Calculated properties

Crystal; Space group; Functional; Calculated least direct gap with spin-orbit coupling [eV]; lab value
Rb2Pt(OH)6; P-3; r²SCAN+rVV10; 3.18; -
La2HgI6; P-31m; r²SCAN+rVV10; 2.01; -
Sr8Bi4H2O; I4/mmm; r²SCAN+rVV10; 0.83; -
PbAcO2Cl; I4mm; r²SCAN+rVV10; 3.34; -
La2(CN2)NI; Cmmm; r2SCAN meta-GGA; 2.45; -
Hf2Pt2AlBi; I-42d; r2SCAN meta-GGA; 0.87; -
Cs2RbScBi2; Ibam; r²SCAN+rVV10; 0.74; -
NbTe2I2; C2/m; r²SCAN+rVV10; 0.60; -
Pb5S2I6; C2/m; r²SCAN+rVV10; 1.63; optical gap 2.0 eV (single crystal, 298 K, approximate value, reflectance)
Cu2GaSbS4; Pmn21; r2SCAN meta-GGA; 1.02; -
BaPt(BO3)2; R-3; r2SCAN meta-GGA; 2.73; -
In2HfSe3; P21/m; r²SCAN+rVV10; 0.40; -
RbAgHgSe2; C2/m; r²SCAN+rVV10; 0.29; -
BaCaPI; R3m; r²SCAN+rVV10; 1.78; -
Sr3TeO6; R-3; r2SCAN meta-GGA; 4.45; -
RbIn2AcCl6; R3; r²SCAN+rVV10; 3.73; -